Simulation summary

r2SCAN run on Bi3Ga5O12 in Ia-3d finished: NN Ga–O separation = 1.86 angstrom, NN Bi–O separation = 2.43 angstrom
r2SCAN+rVV10 run on rhombohedral Bi3K3PuS8 in R-3m, no. 166 finished: NN Pu–S separation = 2.71 angstrom, NN Bi–S separation = 2.83 angstrom, NN K–S separation = 3.17 angstrom
r2SCAN run on orthorhombic Al4GdNi in Cmcm, no. 63 finished: NN Ni–Al separation = 2.29 angstrom, distance between nearest aluminum atoms = 2.59 angstrom, NN Gd–Al separation = 3.00 angstrom
r2SCAN run on orthorhombic N7NpPa3 in Cmcm, no. 63 finished: NN Np–N separation = 2.14 angstrom, NN Pa–N separation = 2.24 angstrom
r2SCAN+rVV10 run on BaGa2Te4 in P4/nbm finished: NN Ga–Te separation = 2.63 angstrom, NN Ba–Te separation = 3.58 angstrom
r2SCAN run on rhombohedral CeHf3N4 in R-3m, no. 166 finished: NN Hf–N separation = 2.19 angstrom, NN Ce–N separation = 2.55 angstrom
r2SCAN run on Mn3PdS6 in R-3 finished: NN Mn–S separation = 2.38 angstrom, NN Pd–S separation = 2.51 angstrom
r2SCAN+rVV10 run on C7H4FeN2O6 in Pna21 finished: NN O–H separation = 1.00 angstrom, NN C–H separation = 1.08 angstrom, NN C–O separation = 1.24 angstrom, NN C–N separation = 1.33 angstrom, NN Fe–O separation = 2.03 angstrom